Simulation summary

Crystal, Space group, Theory, Result
Y2Co2CSn2, C2/m, SOGGA, calculated bandgap 0.00 eV
CHN5O3, Cc, HISS+SOC, calculated bandgap 5.15 eV
TiGa2, Cmmm, PBEsol+DMFT, long-time d-shell moment in the paramagnet (maximum over sites) 0.090 Bohr magnetons; largest unscreened (instantaneous) d-shell local moment 1.636 Bohr magnetons; m*/m_band 1.144
K2NaP, P63/mmc, DFT-PBEsol, calculated bandgap 0.43 eV